{"formula": "4-formula-unit SrTiO3 perovskite supercell with 1 La substituted for Sr and 1 Al for Ti", "case": "lowest arrangement found, (111) film at +2% biaxial strain, space group P1, pseudocubic axes a ≤ b ≤ c", "xc": "r2SCAN+rVV10", "remark": "not checked against measurements; functionals disagree on how polar it is; for one orientation of the dopants; the cell is polar, so this may be a frozen ferroelectric's response; omits the quantum motion that keeps real SrTiO3 non-polar; includes local shifts around the defects", "P_ionic from formal oxidation states [μC cm⁻²]": 6.6}
{"formula": "perovskite modification of SrTiO3", "case": "P1 phase, (111) thin film with -0.5% in-plane biaxial strain, axes a_pc ≤ b_pc ≤ c_pc", "xc": "PBEsol", "remark": "not checked against measurements; functionals disagree on whether it's polar; the cell is polar, so this may be a frozen ferroelectric's response; its symmetry isn't settled; omits the quantum motion that keeps real SrTiO3 non-polar", "P_ionic from formal oxidation states [μC cm⁻²]": 9.3}
{"formula": "Ga-doped SrTiO3 perovskite with 1 Ga on Ti sites and 1 interstitial hydrogen per 8 f.u.", "case": "Pm-symmetry configuration, lowest in energy of those found, stress σ = 0, pseudocubic directions with c ≥ b ≥ a", "xc": "r2SCAN+rVV10", "remark": "not checked against measurements; functionals disagree on whether it's polar; the cell is polar, so this may be a frozen ferroelectric's response; its symmetry isn't settled; omits the quantum motion that keeps real SrTiO3 non-polar; includes local shifts around the defects", "P_ionic from formal oxidation states [μC cm⁻²]": 9.9}
{"formula": "rutile phase of TiO2", "case": "(100) film strained 50% of the way to the lattice of WO2, space group Pnnm, the ideal rutile cell's axes", "xc": "r2SCAN+rVV10", "remark": "not checked against measurements; its symmetry isn't settled; undoped rutile TiO2 comes out much too soft", "P_ionic from formal oxidation states [μC cm⁻²]": 0.0}
{"formula": "CaTiO3 (perovskite, 8 f.u.) with 1 Y-for-Ti and 1 Nb-for-Ti substitutions", "case": "lowest-energy configuration found, zero stress, space group P1, pseudocubic axes with a ≤ b ≤ c", "xc": "r2SCAN+rVV10", "remark": "not checked against measurements; the cell is polar, so this may be a frozen ferroelectric's response; includes local shifts around the defects", "P_ionic from formal oxidation states [μC cm⁻²]": 6.0}
{"formula": "defective rutile TiO2 with 4 Ti substituted by Ta and 1 additional Ti atom removed in a cell of 12 formula units", "case": "lowest arrangement found, stress-free, space group Pmmm, the ideal rutile cell's axes a ≤ b", "xc": "LDA", "remark": "not checked against measurements; the rutile cell can't hold a distortion that may lower it; functionals disagree on whether it's polar; undoped rutile TiO2 comes out much too soft; includes local shifts around the defects", "P_ionic from formal oxidation states [μC cm⁻²]": 0.0}
{"formula": "rutile cell of 8 TiO2 formula units with substitution of 1 Al for Ti and 1 F for O", "case": "most stable candidate in the search, 0% biaxially strained (110) layer with Cm symmetry, rutile prototype axes with b ≥ a", "xc": "r2SCAN+rVV10", "remark": "not checked against measurements; the cell is polar, so this may be a frozen ferroelectric's response; undoped rutile TiO2 comes out much too soft; includes local shifts around the defects", "P_ionic from formal oxidation states [μC cm⁻²]": 9.2}
{"formula": "rutile TiO2 with 1 Ti replaced by Al and 1 by Ta in a supercell of 8 formula units", "case": "energetically preferred among sampled configurations, (110) thin film coherent with SnO2, Cm structure, axes a ≤ b of the rutile parent cell", "xc": "LDA", "remark": "not checked against measurements; functionals give different space groups; for one orientation of the dopants; the cell is polar, so this may be a frozen ferroelectric's response; undoped rutile TiO2 comes out much too soft; includes local shifts around the defects", "P_ionic from formal oxidation states [μC cm⁻²]": 48.7}
{"formula": "rutile TiO2 with 1 Ti replaced by Be and 1 by W in a supercell of 8 formula units", "case": "lowest in energy of the arrangements tried, relaxed to σ_ij = 0, P1 space group, indexed on the ideal rutile cell with a ≤ b", "xc": "r2SCAN+rVV10", "remark": "not checked against measurements; the rutile cell is partly reconstructed; the cell is polar, so this may be a frozen ferroelectric's response; undoped rutile TiO2 comes out much too soft; includes local shifts around the defects", "P_ionic from formal oxidation states [μC cm⁻²]": 20.8}
{"formula": "perovskite SrTiO3/LaAlO3 (111) superlattice", "case": "2 and 2 cation planes in turn, stress-free, space group R3, pseudocubic axes a ≤ b ≤ c", "xc": "r2SCAN+rVV10", "remark": "not checked against measurements; functionals give different space groups; the cell is polar, so this may be a frozen ferroelectric's response; omits the quantum motion that keeps real SrTiO3 non-polar", "P_ionic from formal oxidation states [μC cm⁻²]": 3.9}
{"formula": "perovskite SrTiO3/CaTiO3 (001) superlattice", "case": "1 and 1 cation planes in turn, stress-free, space group Pmc21, pseudocubic axes a ≤ b", "xc": "LDA", "remark": "not checked against measurements; the cell is polar, so this may be a frozen ferroelectric's response; omits the quantum motion that keeps real SrTiO3 non-polar", "P_ionic from formal oxidation states [μC cm⁻²]": 12.7}
{"formula": "rutile-type TiO2 with 5 Sn substituted for Ti per 8 formula units", "case": "one quasi-random arrangement, cell and ions relaxed, Imm2, parent rutile cell axes chosen with a ≤ b", "xc": "r2SCAN+rVV10", "remark": "not checked against measurements; the cell is polar, so this may be a frozen ferroelectric's response; undoped rutile TiO2 comes out much too soft; includes local shifts around the defects", "P_ionic from formal oxidation states [μC cm⁻²]": 5.9}
{"formula": "perovskite modification of PbTiO3", "case": "epitaxial (001) film, -2% in-plane biaxial strain, P4mm symmetry, axes a_pc ≤ b_pc", "xc": "PBEsol", "remark": "not checked against measurements; the cell is polar, so this may be a frozen ferroelectric's response", "P_ionic from formal oxidation states [μC cm⁻²]": 54.2}
{"formula": "rutile TiO2 with 1 Ti replaced by Be and 2 by Sb in a supercell of 8 formula units", "case": "lowest in energy of the arrangements tried, relaxed to σ_ij = 0, P1 space group, indexed on the ideal rutile cell with a ≤ b", "xc": "LDA", "remark": "not checked against measurements; the rutile cell is partly reconstructed; the cell is polar, so this may be a frozen ferroelectric's response; undoped rutile TiO2 comes out much too soft; includes local shifts around the defects", "P_ionic from formal oxidation states [μC cm⁻²]": 28.4}